| Crystal | Symmetry | System | Method | Remark | Result |
|---|---|---|---|---|---|
| Cu_Si at the (114)[1-10] symmetric tilt grain boundary in C11b WSi2 | - | 1 solute atom per 0.82 nm² | RPBE | not checked against measurements | Rice-Wang change in cleavage work per impurity atom (negative when embrittling), impurity left in place on cleavage 0.66 eV |
| amorphous In-Ga oxide (In:Ga = 1:2) | - | Ga atom (neighbours O at 1.86, 1.90, 1.92, 1.98 and 2.07 Å; nearest metal Ga at 2.87 Å; 4.14 Å from the defect) at an O vacancy (charge +1; the missing O was bonded to 1 In and 2 Ga; nearest metals Ga at 1.5 Å, Ga at 2.1 Å, In at 2.2 Å, Ga at 3.4 Å and Ga at 3.4 Å) | LAK on r2SCAN geometries | not checked against measurements; a learned potential made the glass; the isotropic part lacks core polarization; this form is never the stable one in HSE06 | Fermi contact term of the ⁶⁹Ga nucleus 14.1 MHz; principal value of A(⁶⁹Ga) with the smallest magnitude 12.1 MHz; intermediate-magnitude principal value of the ⁶⁹Ga hyperfine tensor 12.5 MHz; largest-magnitude principal component of the gallium-69 hyperfine interaction 17.5 MHz |
| amorphous Nb2O5 | - | reaction Nb-O + H2O → Nb-OH + H-O of one molecule with one Nb-O bond, at one 1.91 Å bond picked as typical, with the attacked Nb bonded to 5 O, and the leaving O to 2 Nb at an angle of 151° to the bond | rev-vdW-DF2 on r2SCAN+rVV10 geometries | barely checked against measurements; a learned potential made the glass; other bonds change too; probably about 0.2 eV too low, to judge by coupled cluster on molecules; the search is unsure in glasses with a metal; the attacked bond doesn't fully break | E_TS (vs. free gas + empty glass) 0.50 eV |
| amorphous In-Ga-Zn oxide (In:Ga:Zn = 1:1:4) | - | Zn atom (bonded to 4 O; 1.74 Å from the defect) at an O vacancy (charge +2; the missing O was bonded to 1 In, 1 Ga and 2 Zn; nearest metals Zn at 1.7 Å, Zn at 2.1 Å, Ga at 2.3 Å, In at 2.7 Å and Zn at 3.1 Å) | LAK on r2SCAN geometries | such values missed their lab check; a learned potential made the glass | ⁶⁷Zn C_Q 17.6 MHz |
| CH3NHCH2CH2 adsorbed on Ni/Si-terminated NiSi(111) | - | - | rev-vdW-DF2 | this method missed its lab check | energy of formation from CH4(g), NH3(g) and H2(g) 0.99 eV |
| aqueous cleavage of the Si-O bond of Si(OH)F2-OSiH3 (a cluster model of SiO2) by water (helped by acetic acid) | - | associative attack at 1 molar etchant, with 3 more water molecules included explicitly | LC-ωPBE-D3(BJ)/SMD//B3LYP-D4 | this method missed its lab check | free energy of adduct intermediate IM3 with respect to the isolated reactants at 25 °C 37.9 kJ/mol; Gibbs free energy of the product complex relative to the separated reactants at 25 °C 21.5 kJ/mol |
| F⁻ coordination to aqueous [MnF(H2O)5]²⁺ forming [MnF2(H2O)4]⁺ and releasing H2O | - | - | PBE0-D3(BJ)/SMD//B3LYP-D4 with no outer waters | the same calculation in ωB97M-V/SMD missed its lab check; the method's mean absolute error on like measurements is 8.8 log units | binding constant expressed as log10 K at 25 °C 25.1 |
| PtAl | P213 | free-standing 2.19 nm thick (100) film, 18 atomic layers, both faces Al/Pt-terminated and cut 0.92 Å above the next Al/Pt layer | PBEsol + non-self-consistent spin-orbit coupling on rescaled r2SCAN geometries | - | density of states at the Fermi level 0.151 states/(eV atom) |